Computed values

When the complex formed by a F interstitial and an Al atom occupying a Zr lattice site in monoclinic ZrO2 in P21/c (charge -1, spin 1/2, about C1 symmetry, nucleus: Zr with 7 O at 2.09 to 2.29 Å and 1 F at 2.15 Å, 2.21 Å from the atom with the most spin) is calculated with DD-PBE0 on HSE06 geometries (remark: this charge is never the stable one; the isotropic part is numerically unsure by about 3 MHz; the isotropic part lacks core polarization), the a_iso(⁹¹Zr) is 12.7 MHz.